Calculated properties

Within HSE, C3Hf2Ti2 (#139) (remark: doubtful: it includes the strain energy of another functional's geometry) is found to have a formation energy per atom of -0.8 eV per atom.
ordered Ta0.375Nb0.625 (#123) was studied in PET-MAD-S 1.6 (machine-learned potential), where its formation energy per atom equals 0.0 eV per atom.
Within r2SCAN+rVV10, W2Ni4Al3Ge3 (I4/mmm) is found to have a formation energy per atom of -0.1 eV per atom.
Within optB88-vdW, BaLaMnO4 (#107) (remark: doubtful: it includes the strain energy of another functional's geometry) is found to have a formation energy per atom of -3.0 eV per atom.
Within AM05, BaCu4La (#191) is found to have a formation energy per atom of 0.0 eV per atom.
GaNb (#63) was studied in HSE, where its formation energy per atom equals -0.4 eV per atom.
TaB2 (Pmmn) was studied in HSE (remark: doubtful: it includes the strain energy of another functional's geometry), where its formation energy per atom equals -0.3 eV per atom. In the lab, TaB2 (hexagonal, P6/mmm) shows a formation enthalpy of -52 kcal/mol, or -0.752 eV/atom.
ordered MoSn1.5Ge0.5 (#42) was studied in rSCAN (remark: doubtful: it includes the strain energy of another functional's geometry), where its formation energy per atom equals 0.1 eV per atom.
AlCu2Ta (#225) was studied in RPA@r2SCAN, where its formation energy per atom equals 0.0 eV per atom.
Within r²SCAN, NPdTi2 (#166) is found to have a formation energy per atom of -1.3 eV per atom.
AuGeLa2 (#225) was studied in AM05, where its formation energy per atom equals -0.7 eV per atom.
Hf2S2Se4Ta (#156) was studied in rev-vdW-DF2 (remark: doubtful: it includes the strain energy of another functional's geometry), where its formation energy per atom equals -1.3 eV per atom.
Within rMS-RPBEl, NbZn2Mg (P4/mmm) is found to have a formation energy per atom of 0.0 eV per atom.
Within r2SCAN+D3(BJ), AlIn5Sb6 (#146) (remark: doubtful: it includes the strain energy of another functional's geometry) is found to have a formation energy per atom of -0.2 eV per atom.
CCuLa2Pt (#123) was studied in optB88-vdW (remark: doubtful: it includes the strain energy of another functional's geometry), where its formation energy per atom equals -0.4 eV per atom.
CaNi2Si (R-3m) was studied in rSCAN, where its formation energy per atom equals -0.5 eV per atom.